- amorphous In-Zn oxide (In:Zn = 5:1), O atom (bonded to 2 In and 2 Zn; 2.93 Å from the defect) at an O vacancy (charge +2; the missing O was bonded to 4 In; nearest metals In at 2.1 Å, In at 2.2 Å, In at 2.4 Å, In at 2.8 Å and In at 3.6 Å): HSE06 on r2SCAN geometries (remark: such values missed their lab check; a learned potential made the glass) ¹⁷O quadrupole coupling constant (C_Q) -3.16 MHz
- a-InGaZnO (In:Ga:Zn = 2:1:1), O atom (bonded to 1 In and 2 Ga at 1.83 to 2.13 Å), defect-free, melt-quenched sample 6: LAK on r2SCAN geometries (remark: such values missed their lab check; a learned potential made the glass) ¹⁷O quadrupole coupling constant (C_Q) 4.84 MHz
- a-InGaZnO (In:Ga:Zn = 3:2:1), O atom (bonded to 2 In, 1 Ga and 1 Zn at 2.03 to 2.24 Å), defect-free, melt-quenched sample 2: r2SCAN with semicore states (remark: such values missed their lab check; a learned potential made the glass) ¹⁷O quadrupole coupling constant (C_Q) 3.01 MHz
- a-InGaZnO$_{4}$ obtained at a quenching rate of 270 K ps⁻¹, O atom (bonded to 1 In, 1 Ga and 1 Zn at 1.84 to 2.08 Å), defect-free, melt-quenched sample 6: LAK on r2SCAN geometries (remark: such values missed their lab check; a learned potential made the glass) ¹⁷O quadrupole coupling constant (C_Q) 4.10 MHz
- a-InZnO (In:Zn = 1:3), O atom (bonded to 2 In and 2 Zn at 1.95 to 2.25 Å), defect-free, melt-quenched sample 1: HSE06 on r2SCAN geometries (remark: such values missed their lab check; a learned potential made the glass) ¹⁷O quadrupole coupling constant (C_Q) 3.80 MHz
- a-InGaZnO (In:Ga:Zn = 2:3:1), O atom (bonded to 3 Ga at 1.89 to 1.95 Å), defect-free, melt-quenched sample 2: DFT (r2SCAN) (remark: such values missed their lab check; a learned potential made the glass) ¹⁷O quadrupole coupling constant (C_Q) 4.77 MHz, asymmetry parameter η of the electric field gradient tensor 0.34
- a-InGaO (In:Ga = 1:1), O atom (bonded to 1 In and 2 Ga; 3.32 Å from the defect) at an O vacancy (charge +2; the missing O was bonded to 3 In; nearest metals In at 1.9 Å, In at 2.3 Å, In at 2.4 Å, In at 3.1 Å and Ga at 3.2 Å): LAK on r2SCAN geometries (remark: such values missed their lab check; a learned potential made the glass) ¹⁷O quadrupole coupling constant (C_Q) 4.18 MHz
- amorphous In-Ga-Zn oxide (In:Ga:Zn = 4:2:3), O atom (neighbours Ga at 1.90 Å (which has 4 O), Ga at 1.99 Å (4 O), In at 2.19 Å (5 O), In at 2.54 Å (5 O); 2.11 Å from the defect) at an O vacancy (charge +2; the missing O was bonded to 3 In; nearest metals In at 2.3 Å, In at 2.4 Å, In at 2.7 Å, Ga at 3.0 Å and Zn at 3.1 Å): LAK on r2SCAN geometries (remark: such values missed their lab check; a learned potential made the glass; includes a lasting rearrangement of the glass; the sign means little, as η is near 1) ¹⁷O quadrupole coupling constant (C_Q) -2.89 MHz, asymmetry parameter η of the electric field gradient tensor 0.76
- amorphous In-Ga-Zn oxide (In:Ga:Zn = 5:1:3), O atom (of a hydroxyl; neighbours In at 2.19 Å (which has 6 O), In at 2.21 Å (6 O), In at 2.44 Å (6 O); H at 0.966 Å; 0.97 Å from the defect) at interstitial H (charge +1; as a hydroxyl; nearest metals Zn at 2.3 Å, In at 2.6 Å, In at 2.7 Å, In at 2.7 Å and Zn at 3.0 Å): DFT (r2SCAN) (remark: such values missed their lab check; a learned potential made the glass) ¹⁷O quadrupole coupling constant (C_Q) -7.13 MHz, asymmetry parameter η of the electric field gradient tensor 0.56
- a-InGaZnO (In:Ga:Zn = 1:2:1), O atom (of a hydroxyl; neighbours Zn at 1.99 Å (which has 4 O), Zn at 2.03 Å (4 O), Zn at 2.09 Å (4 O); H at 0.967 Å; 0.97 Å from the defect) at interstitial H (charge +1; as a hydroxyl; nearest metals Zn at 2.5 Å, Zn at 2.5 Å, Zn at 2.5 Å, Ga at 3.2 Å and Ga at 3.2 Å): HSE06 on r2SCAN geometries (remark: such values missed their lab check; a learned potential made the glass) ¹⁷O quadrupole coupling constant (C_Q) -6.40 MHz, asymmetry parameter η of the electric field gradient tensor 0.16
- a-InGaZnO (In:Ga:Zn = 1:1:2), O atom (bonded to 1 In, 1 Ga and 2 Zn; 3.55 Å from the defect) at interstitial H (charge +1; as a hydroxyl; nearest metals Ga at 2.3 Å, Zn at 2.4 Å, Ga at 2.7 Å, Zn at 2.9 Å and Ga at 3.6 Å): HSE06 on r2SCAN geometries (remark: such values missed their lab check; a learned potential made the glass) ¹⁷O quadrupole coupling constant (C_Q) -2.54 MHz
- amorphous In-Ga-Zn oxide (In:Ga:Zn = 1:3:2), O atom (bonded to 1 Ga and 2 Zn at 1.83 to 1.96 Å), defect-free, quenched sample 2: LAK on r2SCAN geometries (remark: such values missed their lab check; a learned potential made the glass) ¹⁷O quadrupole coupling constant (C_Q) 4.67 MHz
- a-InGaZnO (In:Ga:Zn = 3:1:1), O atom (bonded to 3 In and 1 Ga; 2.82 Å from the defect) at an O vacancy holding one H (charge +1; as H on metal; the missing O was bonded to 2 In and 1 Ga; nearest metals Ga at 1.6 Å, In at 2.2 Å, In at 2.6 Å, In at 3.2 Å and In at 3.6 Å): LAK on r2SCAN geometries (remark: such values missed their lab check; a learned potential made the glass) ¹⁷O quadrupole coupling constant (C_Q) 3.58 MHz
- a-InGaO (In:Ga = 1:2), O atom (neighbours Ga at 1.83 Å (which has 4 O), In at 2.08 Å (5 O), In at 2.08 Å (4 O); 2.09 Å from the defect) at an O vacancy holding one H (charge +1; as H on metal; the missing O was bonded to 4 In; nearest metals In at 2.1 Å, In at 2.2 Å, In at 2.3 Å, Ga at 3.3 Å and In at 3.6 Å): DFT (r2SCAN) (remark: such values missed their lab check; a learned potential made the glass) ¹⁷O quadrupole coupling constant (C_Q) 5.50 MHz, asymmetry parameter η of the electric field gradient tensor 0.40
- amorphous In-Ga-Zn oxide (In:Ga:Zn = 4:1:1), O atom (bonded to 4 In; 2.99 Å from the defect) at an O vacancy holding one H (charge -1; as H on metal; the missing O was bonded to 2 In and 1 Ga; nearest metals In at 1.7 Å, In at 1.8 Å, In at 2.1 Å, In at 3.0 Å and In at 3.6 Å): DFT (r2SCAN) (remark: such values missed their lab check; a learned potential made the glass; it may ionize in a larger cell; metals trap two of the electrons, and in HSE06 such forms are almost never as stable as charge +1) ¹⁷O quadrupole coupling constant (C_Q) 2.11 MHz, asymmetry parameter η of the electric field gradient tensor 0.76
- a-GaZnO (Ga:Zn = 1:2), O atom (bonded to 1 Ga and 2 Zn; 3.36 Å from the defect) at an O vacancy (charge +2; the missing O was bonded to 1 Ga and 2 Zn; nearest metals Zn at 2.5 Å, Zn at 2.5 Å, Ga at 2.9 Å, Ga at 3.1 Å and Ga at 3.4 Å): LAK on r2SCAN geometries (remark: such values missed their lab check; a learned potential made the glass; includes a lasting rearrangement of the glass) ¹⁷O quadrupole coupling constant (C_Q) 4.62 MHz
- amorphous-phase In$_{2}$O$_{3}$, O atom (bonded to 4 In; 3.47 Å from the defect) at an O vacancy holding two H (charge +2; as one H on metal and a hydroxyl; the missing O was bonded to 4 In; nearest metals In at 2.0 Å, In at 2.3 Å, In at 2.4 Å, In at 3.0 Å and In at 3.7 Å): HSE06 on r2SCAN geometries (remark: such values missed their lab check; a learned potential made the glass; the sign means little, as η is near 1) ¹⁷O quadrupole coupling constant (C_Q) -2.36 MHz
- a-InGaO (In:Ga = 1:5), O atom (bonded to 3 Ga; 2.75 Å from the defect) at interstitial H (charge -1; as H on metal; nearest metals Ga at 1.6 Å, Ga at 2.6 Å, Ga at 3.1 Å, Ga at 3.2 Å and Ga at 3.3 Å): LAK on r2SCAN geometries (remark: such values missed their lab check; a learned potential made the glass; usually not the lowest form at this charge) ¹⁷O quadrupole coupling constant (C_Q) 5.67 MHz
- a-InGaZnO (In:Ga:Zn = 1:1:4), O atom (bonded to 3 In and 2 Zn; to 3 In and 1 Zn without the defect; 3.17 Å from the defect) at an O vacancy holding one H (charge -1; as H on metal; the missing O was bonded to 1 In and 2 Zn; nearest metals Zn at 1.9 Å, Zn at 1.9 Å, In at 2.5 Å, Zn at 3.0 Å and Ga at 3.1 Å): LAK on r2SCAN geometries (remark: such values missed their lab check; a learned potential made the glass; metals trap two of the electrons, and in HSE06 such forms are almost never as stable as charge +1; includes a lasting rearrangement of the glass) ¹⁷O quadrupole coupling constant (C_Q) -1.07 MHz
- amorphous In-Ga oxide (In:Ga = 2:1), O atom (bonded to 3 In; 3.30 Å from the defect) at an O vacancy holding one H (charge +1; as H on metal; the missing O was bonded to 2 In and 1 Ga; nearest metals In at 2.0 Å, In at 2.1 Å, Ga at 2.8 Å, In at 3.1 Å and Ga at 3.2 Å): DFT (r2SCAN) (remark: such values missed their lab check; a learned potential made the glass; includes a lasting rearrangement of the glass) ¹⁷O quadrupole coupling constant (C_Q) 6.40 MHz, asymmetry parameter η of the electric field gradient tensor 0.28
- a-InGaZnO (In:Ga:Zn = 1:3:6), O atom (bonded to 4 Zn; 3.24 Å from the defect) at an O vacancy holding two H (charge +2; as one H on metal and a hydroxyl; the missing O was bonded to 1 Ga and 3 Zn; nearest metals Ga at 1.8 Å, Zn at 2.1 Å, Zn at 2.3 Å, Zn at 2.8 Å and Zn at 3.3 Å): HSE06 on r2SCAN geometries (remark: such values missed their lab check; a learned potential made the glass; the structure isn't a minimum in HSE06) ¹⁷O quadrupole coupling constant (C_Q) -2.40 MHz
- a-InGaZnO (In:Ga:Zn = 3:1:2), O atom (bonded to 3 In; to 2 In and 1 Zn without the defect; 2.41 Å from the defect) at an O vacancy (charge +2; the missing O was bonded to 4 In; nearest metals In at 2.0 Å, In at 2.3 Å, In at 2.4 Å, In at 2.4 Å and Ga at 3.3 Å): HSE06 on r2SCAN geometries (remark: such values missed their lab check; a learned potential made the glass; includes a lasting rearrangement of the glass) ¹⁷O quadrupole coupling constant (C_Q) 6.15 MHz
- a-InGaZnO (In:Ga:Zn = 10:1:1), O atom (bonded to 3 In and 1 Zn; 3.43 Å from the defect) at interstitial H (charge -1; as H on metal; nearest metals In at 1.9 Å, In at 1.9 Å, In at 2.4 Å, Zn at 2.7 Å and In at 3.0 Å): HSE06 on r2SCAN geometries (remark: such values missed their lab check; a learned potential made the glass; usually not the lowest form at this charge) ¹⁷O quadrupole coupling constant (C_Q) 1.47 MHz
- a-InGaO (In:Ga = 3:1), O atom (bonded to 2 In and 1 Ga; 3.18 Å from the defect) at interstitial H (charge -1; as H on metal; nearest metals In at 1.7 Å, Ga at 2.3 Å, In at 3.0 Å, Ga at 3.2 Å and Ga at 3.2 Å): DFT (r2SCAN) (remark: such values missed their lab check; a learned potential made the glass; the structure isn't a minimum in HSE06; usually not the lowest form at this charge; includes a lasting rearrangement of the glass) ¹⁷O quadrupole coupling constant (C_Q) 2.97 MHz, asymmetry parameter η of the electric field gradient tensor 0.83